Computed values

| Crystal | Case | Functional | Remark | Result |
|---|---|---|---|---|
| O-terminated TiN(111) (1 ML of O on the sites of the next N layer, with H on one third of the O atoms) | C atom (in C6H19N2Si, which has no bond to the surface; bonded to 3 H and Si; C-Si 1.84 Å) of reacted SiMe2(NMe2)2 (turned into C6H19N2Si (with H from the slab, with no bond to the surface)), coverage 1.08 per nm² | r2SCAN ΔSCF on r2SCAN+rVV10 geometries | not checked against measurements; an idealized termination; other products may be lower | initial-state part of the C 1s shift (relative to C bonded to 3 H and Si in gaseous SiMe2(NMe2)2, after adding the adsorbate-free surface's work function) 1.30 eV |
| clean Mo(110) surface | C atom (bonded to 3 H and C) of intact adsorbed butanal, coverage 0.89 per nm² | r2SCAN ΔSCF on r2SCAN+rVV10 geometries | not checked against measurements | initial-state part of the C 1s shift (relative to C bonded to 3 H and C in gaseous butanal, after adding the adsorbate-free surface's work function) 0.66 eV |
| clean α-Al2O3(0001) surface | C atom (in C2H3O2; bonded to 2 O and C) of reacted acetic acid (split into C2H3O2 (on Al) and H (on O)), coverage 0.73 per nm² | r2SCAN ΔSCF on r2SCAN+rVV10 geometries | not checked against measurements; other products may be lower | initial-state part of the C 1s shift (relative to C bonded to 2 O and C in gaseous AcOH) 0.17 eV |
| clean Cu(111) surface | C atom (bonded to 2 H, C and Si) of intact adsorbed Si(nPr)(OMe)3, coverage 0.67 per nm² | r2SCAN ΔSCF on r2SCAN+rVV10 geometries | not checked against measurements | initial-state part of the C 1s shift (relative to C bonded to 2 H, C and Si in gaseous Si(nPr)(OMe)3, after adding the adsorbate-free surface's work function) 1.45 eV |
| Ru(0001) with one fcc-bound H atom per top-layer Ru atom | C atom (in C6H19N2Si, which has no bond to the surface; bonded to 3 H and Si; C-Si 1.84 Å) of reacted SiMe2(NMe2)2 (turned into C6H19N2Si (with H from the slab, with no bond to the surface)), coverage 0.99 per nm² | r2SCAN ΔSCF on r2SCAN+rVV10 geometries | not checked against measurements; other products may be lower | initial-state part of the C 1s shift (relative to C bonded to 3 H and Si in gaseous SiMe2(NMe2)2, after adding the adsorbate-free surface's work function) 2.46 eV |
| hydroxylated monoclinic HfO2 (-111) facet with 2.3 terminal OH and 2.3 μ-OH groups per nm² | C atom (bonded to 2 O and C) of intact adsorbed EtCOOH, coverage 0.76 per nm² | r2SCAN ΔSCF on r2SCAN+rVV10 geometries | not checked against measurements; at best metastable, as a reacted form is lower | initial-state part of the C 1s shift (relative to C bonded to 2 O and C in gaseous EtCOOH) 0.89 eV |
| clean Ir(111) surface | C atom (bonded to H, 2 C and Hf; one of 5 alike) of intact adsorbed HfCp(NMe2)3, coverage 0.98 per nm² | r2SCAN ΔSCF on r2SCAN+rVV10 geometries | not checked against measurements | initial-state part of the C 1s shift (relative to C bonded to H, 2 C and Hf in gaseous HfCp(NMe2)3, after adding the adsorbate-free surface's work function) 2.24 eV |
| bare NiAl(110) | C atom (bonded to 3 H and C) of intact adsorbed EtCOOH, coverage 1.08 per nm² | r2SCAN ΔSCF on r2SCAN+rVV10 geometries | not checked against measurements | initial-state part of the C 1s shift (relative to C bonded to 3 H and C in gaseous EtCOOH, after adding the adsorbate-free surface's work function) 1.21 eV |